Q: What does HSE03 give for Sn5Ge3Si4 (space group P3m1)?
A: The calculated energy separation between the highest filled and lowest empty states is 0.131 eV.

Q: What does HSE06 give for Nb$_{4}$WAl (space group C2/m, No. 12)?
A: The atomic volume is 17.3 A^3/atom.

Q: What does r²SCAN+rVV10 give for a Fe$_{Nb}$ center in Nb$_{4}$O$_{5}$ (space group P4$_{2}$/nmc, No. 137) (1-in-16 replacement) (remark: doubtful: the cells may be in different spin or electronic states, so their differences needn't come from the stated change)?
A: The substitutional energy is 2.47 eV.

Q: What does M06-2X give for a neutral O interstitial in Zn6S5Se (space group C222) (24-atom cell)?
A: The calculated largest energy gap near the Fermi level is 5.689 eV and the calculated energy separation between the highest filled and lowest empty states is 5.689 eV.

Q: What does PBEsol give for K4Ag3AuC8 (space group Fmmm)?
A: The electron effective mass is 0.33 m0.

Task: estimate the HSE06 result for RuNiCu$_{2}$ (11$\bar{2}$0) (space group R3m, No. 160) (6.4 Å thin film) (remark: doubtful: it includes the strain energy of another functional's geometry).
Answer: E$_{surf}$ 1.55 J/m^2

Task: estimate the PBEsol result for CoFe (space group R$\bar{3}$m, No. 166).
Answer: average DOS within approximately ±0.4 eV of the Fermi level 0.898 states/eV per atom, spin polarization around the Fermi energy -66.86 %, maximum atom-resolved spin moment 2.680 μ_B, magnetocrystalline anisotropy energy (positive for an easy axis) 0.000 meV atom⁻¹, K$_{u}$ -0.005 MJ/m³ and orbital part of the moment on the most strongly magnetic element 0.054 μ_B
As measured, Fe0.5Co0.5 (alloy) has a magnetic anisotropy constant of -0.0068 MJ/m³ (293 K, K1). As measured, CoFe (CuZn type, Pm-3m) has an ordered moment of 3 μB (for Fe, ordered state).

Q: What does GAM give for Ag2CuSe4Sn(100) (space group I-4) (thickness t = 11.7 Å) (remark: doubtful: the gap is so narrow that the bands may be crossed or inverted)?
A: The calculated minimum direct band gap is 0.098 eV.

Task: estimate the r²SCAN result for MgNb$_{2}$Ir$_{3}$ (110) (space group P4/mmm, No. 123) (8.2 Å thin film).
Answer: average nearest-neighbour interatomic distance 2.638 Å, extent of the slab's atomic coordinates along the surface normal 6.907 Å and min. internuclear distance 2.531 Å

Task: estimate the HISS result for Sn$_{4}$PSe$_{3}$ (100) (space group I4/mmm, No. 139) (14.5 Å thin film).
Answer: WF 4.47 eV

Q: What does r²SCAN give for a neutral V$_{Hf}$ center (site 5 of 5) in Hf$_{5}$ZrC$_{3}$N$_{3}$ (space group P3m1, No. 156) (36-site supercell)?
A: The average DOS within approximately ±0.4 eV of the Fermi level is 0.153 states/eV per atom.

Q: What does HSE06 give for a P$_{N}$ center (site 2 of 2) in Ta$_{5}$CN$_{4}$ (space group P$\bar{6}$m2, No. 187) (1-in-16 replacement)?
A: The substitutional energy is 2.90 eV.